## Ta₅W₂ in C2/m
GGA-PBEsol results
remark: without LO-TO splitting
highest phonon wavenumber at q = 0 (without LO–TO splitting): 181 cm^-1

## InAg6Al in P4/mmm
r²SCAN results
remark: without LO-TO splitting
highest phonon wavenumber at q = 0 (without LO–TO splitting): 209 cm^-1

## InHfZr₂N₄ in P2/m
SevenNet-l3i5 (machine-learned potential) results
remark: without LO-TO splitting
highest phonon wavenumber at q = 0 (without LO–TO splitting): 451 cm^-1

## C₃H₃N₃S₃ in P-1
rVV10 results
remark: without LO-TO splitting
highest phonon wavenumber at q = 0 (without LO–TO splitting): 3230 cm^-1

## C6H28N6S6Ge2 in P-1
GGA-PBEsol results
remark: without LO-TO splitting
highest phonon wavenumber at q = 0 (without LO–TO splitting): 3277 cm^-1

## IrPt₂Cu₃ in Pmmm
HSE results
remark: without LO-TO splitting
highest phonon wavenumber at q = 0 (without LO–TO splitting): 211 cm^-1

## InAl₄P₄Sb in Imm2
GGA-PBEsol results
remark: without LO-TO splitting
highest phonon wavenumber at q = 0 (without LO–TO splitting): 435 cm^-1

## NbCuAl in Imma
GGA-PBEsol results
remark: without LO-TO splitting
highest phonon wavenumber at q = 0 (without LO–TO splitting): 502 cm^-1

## Ir₇Sn in Fm-3m
PET-OMat-S (machine-learned potential) results
remark: without LO-TO splitting
highest phonon wavenumber at q = 0 (without LO–TO splitting): 213 cm^-1

## In₅GaP₄Sb₂ in Pm
PET-OMAD-S (machine-learned potential) results
remark: without LO-TO splitting
highest phonon wavenumber at q = 0 (without LO–TO splitting): 332 cm^-1

## YIr₃Si₂ in P6/mmm
PET-OMat-S (machine-learned potential) results
remark: without LO-TO splitting
highest phonon wavenumber at q = 0 (without LO–TO splitting): 451 cm^-1

## CH₆BF₄N₃ in R3m
r2SCAN+D3(BJ) results
remark: without LO-TO splitting
highest phonon wavenumber at q = 0 (without LO–TO splitting): 3633 cm^-1

## lanthanum copper oxytelluride (LaCuOTe) in P4/nmm
GGA-PBEsol results
remark: without LO-TO splitting
highest phonon wavenumber at q = 0 (without LO–TO splitting): 403 cm^-1

## C₁₂H₁₄N₄O₆Zn in P-1
PET-OMAD-S+D3(BJ) (machine-learned potential) results
remark: without LO-TO splitting
highest phonon wavenumber at q = 0 (without LO–TO splitting): 3137 cm^-1

## CdTiCl₆ in R-3
GGA-PBEsol results
remark: without LO-TO splitting
highest phonon wavenumber at q = 0 (without LO–TO splitting): 334 cm^-1

## MgCo₄In₃ in P4/mmm
HSE results
remark: without LO-TO splitting
highest phonon wavenumber at q = 0 (without LO–TO splitting): 303 cm^-1

## Co₅PtPdNi₃ in Amm2
EAM (force field) results
remark: without LO-TO splitting
highest phonon wavenumber at q = 0 (without LO–TO splitting): 290 cm^-1

## WAg in Pm-3m
r²SCAN results
remark: without LO-TO splitting
highest phonon wavenumber at q = 0 (without LO–TO splitting): 160 cm^-1

## LiRhS₂ in R-3m
PET-OMat-S (machine-learned potential) results
remark: without LO-TO splitting
highest phonon wavenumber at q = 0 (without LO–TO splitting): 322 cm^-1

## ZrPdCuIn in F-43m
PET-OMat-S (machine-learned potential) results
remark: without LO-TO splitting
highest phonon wavenumber at q = 0 (without LO–TO splitting): 170 cm^-1

## V₃C in Pmmn
PET-OMAD-S (machine-learned potential) results
remark: without LO-TO splitting
highest phonon wavenumber at q = 0 (without LO–TO splitting): 776 cm^-1

## AuBGeS₄ in I-4
PET-MAD-S 1.6 (machine-learned potential) results
remark: without LO-TO splitting
highest phonon wavenumber at q = 0 (without LO–TO splitting): 625 cm^-1

## C6H3F3 in C2/c
rVV10 results
remark: without LO-TO splitting
highest phonon wavenumber at q = 0 (without LO–TO splitting): 3156 cm^-1

## Mn₃Ir in Pm-3n
MACE-MPA-0 (machine-learned potential) results
remark: not the ground state; without LO-TO splitting
highest phonon wavenumber at q = 0 (without LO–TO splitting): 263 cm^-1